DFT results

alpha-quartz SiO2 (P3221), Pd on Si's site / HSE06 / displacement of the Pd atom from the lattice site (charge -4): 1.30 Å